Q: What does LAK ΔSCF on r2SCAN geometries give for the metal atom (of those within 4 Å) whose 1s level changes most at interstitial H (charge +1) in InGaZnO$_{4}$ (amorphous, low density, 4.75 g/cm³) (remark: not checked against measurements; a learned potential made the glass; without the cell's charged background, about 0.2 eV higher per unit of positive charge; some sites include a lasting rearrangement of the glass)?
A: The Ga 2p binding energy minus its mean value in the defect-free film (averaged over 10 Ga sites) is 0.29 eV, the min. ΔBE(Ga 2p) (10 Ga sites, vs. mean Ga BE of the defect-free film) is -0.34 eV, the Ga 2p chemical shift with respect to the average Ga 2p binding energy in the defect-free film, highest of 10 sites where that atom is gallium is 1.01 eV, the In 3d binding energy minus its mean value in the defect-free film (averaged over 11 In sites) is 0.38 eV, the min. ΔBE(In 3d) (11 In sites, vs. mean In BE of the defect-free film) is 0.03 eV and the In 3d chemical shift with respect to the average In 3d binding energy in the defect-free film, highest of 11 sites where that atom is indium is 0.75 eV.